DFT results

compound, system, theory, result
TS3 for Si–Ge cleavage by HF in the SiGe cluster model SiF3-Ge(GeH3)3 in aqueous solution, "3 further explicit waters, etchant at 1 mol/L, associative path; at this point: Si-O forms and H transfer", ωB97M-V/SMD//B3LYP-D4, IAO atomic charge at the Si centre 2.11 e; IAO charge q(Ge) of the leaving atom -0.33 e; WBI of the forming Si–O bond 0.32
"second intermediate in the aqueous cleavage of the Si-C bond of SiF3-C≡CH (a cluster model of a low-k film, as made or after a plasma) by OH⁻", "3 further explicit waters, etchant at 1 mol/L, associative path; at this point: with the bond broken and a new group on the center", ωB97M-V/SMD//B3LYP-D4, IAO atomic charge at the Si centre 2.11 e; IAO charge q(C) of the leaving atom -0.55 e; new-bond Si–O Wiberg index 0.90
second intermediate in the aqueous oxidation of the Si-Sn bond of SiH3-SnH3 (a cluster model of SiGeSn) by HO2⁻, "3 further explicit waters, etchant at 1 mol/L, multistep oxidation; at this point: with the bond broken and a new group on the center", ωB97M-V/SMD//B3LYP-D4, IAO atomic charge at the Si centre 1.01 e; IAO charge q(Sn) of the leaving atom -0.21 e; new-bond Si–O Wiberg index 0.68
third transition state in the aqueous cleavage of the Si-Si bond of SiH3-SiH3 (a cluster model of silicon) by OH⁻, "2 further explicit waters, etchant at 1 mol/L, associative path; at this point: H transfer", ωB97M-V/SMD//B3LYP-D4, IAO atomic charge at the Si centre 1.01 e; IAO charge q(Si) of the leaving atom -0.03 e
third transition state in the aqueous cleavage of the Si-Ge bond of Si(OH)2F-GeH3 (a cluster model of SiGe) by water, "3 further explicit waters, in pure water, associative path; at this point: H transfer", ωB97M-V/SMD//B3LYP-D4, IAO atomic charge at the Si centre 2.01 e; IAO charge q(Ge) of the leaving atom -0.20 e
"fourth transition state for breaking the Si-Ge bond of SiF3-Ge(SiH3)3 by HF2⁻ in water, with SiF3-Ge(SiH3)3 as a cluster model of SiGe", "3 further explicit waters, etchant at 1 mol/L, associative path; at this point: H transfer", ωB97M-V/SMD//B3LYP-D4, IAO atomic charge at the Si centre 2.10 e; IAO charge q(Ge) of the leaving atom -0.46 e
the third transition state in the aqueous cleavage of the Si-Si bond of Si(SiH3)(OH)2-SiH3 (a cluster model of silicon) by OH⁻, "6 further explicit waters, etchant at 1 mol/L, associative path; at this point: H transfer", ωB97M-V/SMD//B3LYP-D4, IAO atomic charge at the Si centre 1.52 e; IAO charge q(Si) of the leaving atom -0.07 e
second intermediate in the aqueous cleavage of the Si-Si bond of Si(OH)3-SiH(SiH3)2 (a cluster model of silicon) by HF, "3 further explicit waters, etchant at 1 mol/L, associative path; at this point: with the bond broken and a new group on the center", ωB97M-V/SMD//B3LYP-D4, IAO atomic charge at the Si centre 2.00 e; IAO charge q(Si) of the leaving atom -0.43 e; new-bond Si–F Wiberg index 0.62
second intermediate of the Si(GeH3)(OH)2–GeH3 cluster (modelling SiGe) during hydrolytic cleavage of its Si–Ge bond in water, "6 further explicit waters, in pure water, associative path; at this point: with the bond broken and a new group on the center", ωB97M-V/SMD//B3LYP-D4, IAO atomic charge at the Si centre 1.56 e; IAO charge q(Ge) of the leaving atom -0.37 e
third transition state for cleavage of the Si–Ge bond in the SiGe cluster model Si(GeH3)(OH)2-GeH3 by HF2⁻ in aqueous solution, "6 further explicit waters, etchant at 1 mol/L, associative path; at this point: H transfer", ωB97M-V/SMD//B3LYP-D4, IAO atomic charge at the Si centre 1.59 e; IAO charge q(Ge) of the leaving atom -0.15 e
second intermediate in the aqueous cleavage of the Si-P bond of Si(OH)3-PH2 (a cluster model of phosphorus-doped silicon) by HF2⁻, "3 further explicit waters, etchant at 1 mol/L, associative path; at this point: with the bond broken and a new group on the center", ωB97M-V/SMD//B3LYP-D4, IAO atomic charge at the Si centre 2.00 e; IAO charge q(P) of the leaving atom -0.65 e; new-bond Si–F Wiberg index 0.62
second intermediate in the aqueous cleavage of the Si-Si bond of Si(OH)3-Si(SiH3)2GeH3 (a cluster model of SiGe) by F⁻, "3 further explicit waters, etchant at 1 mol/L, associative path; at this point: with the bond broken and a new group on the center", ωB97M-V/SMD//B3LYP-D4, IAO atomic charge at the Si centre 1.99 e; IAO charge q(Si) of the leaving atom -0.47 e; new-bond Si–F Wiberg index 0.61